Compound & Symmetry & Case & Method & Remark & Isotropic HFCC for ¹³C [MHz] & ¹³C anisotropic hyperfine parameter b (A∥ = a + 2b) [MHz] & ∫(ρ↑ − ρ↓) dV over the atom's Voronoi cell [electrons] \\
\hline
4H-SiC & P63mc & vacancy of Si, 4H polytype, charge -2, spin 1, on the quasi-cubic site of Si, about Cs symmetry, nucleus: C with 4 Si at 1.87 to 1.91 Å, 2.95 Å from the atom with the most spin, mean of 2 alike & DD-PBE0 on HSE06 geometries & not fully relaxed & 9.24 & 1.82 & 0.033 \\
C & Fd-3m & N on C's site next to interstitial H, charge +1, spin 1/2, about C3v symmetry, nucleus: C with 4 C at 1.52 to 1.54 Å, 3.66 Å from the atom with the most spin, mean of 3 alike & DD-PBE0 on HSE06 geometries & - & 9.07 & 1.58 & 0.011 \\